Computed values

α-cristobalite SiO2(101) with 4.9 single silanols per nm², etch step (*O)3Si(NH2) + HCl(g) → (*O)3SiCl + NH3(g) (HCl replacing NH2), 1.63 nm² cell by transition-state theory on rev-vdW-DF2//r2SCAN+rVV10 (remark: r2SCAN+rVV10 missed its lab check on barriers; a higher saddle may lie on the way; the saddle covers only a later part of the step) -> log10(r/s⁻¹) for barrier crossing per vacant site from the gas at 1 Torr and 250 °C 1.4, log10(r/s⁻¹) for barrier crossing per vacant site from the gas at 1 Torr and 600 °C 1.9, log10 of the rate constant in s⁻¹ for reaction from the adsorbed state at 25 °C -0.2, log10 of the rate constant in s⁻¹ for reaction from the adsorbed state at 250 °C 5.7, log10 of the rate constant in s⁻¹ for reaction from the adsorbed state at 600 °C 8.8
Ge(100)-(2×1):H with one H per dimer atom, etch step (*Ge)2(*GeH)Ge(CH3) + HCl(g) → (*Ge)2GeCl(CH3) + *GeH2 (HCl breaking the Ge-Ge dimer bond), simulation cell of 1.28 nm² by transition-state theory on r2SCAN+rVV10 (remark: this method missed its lab check on barriers) -> log10(r/s⁻¹) for barrier crossing per vacant site from the gas at 1 Torr and 25 °C -14.2, log10(r/s⁻¹) for barrier crossing per vacant site from the gas at 1 Torr and 250 °C -6.7, log10(r/s⁻¹) for barrier crossing per vacant site from the gas at 1 Torr and 600 °C -2.6, log10 of the rate constant in s⁻¹ for reaction from the adsorbed state at 25 °C -7.7, log10 of the rate constant in s⁻¹ for reaction from the adsorbed state at 250 °C 0.7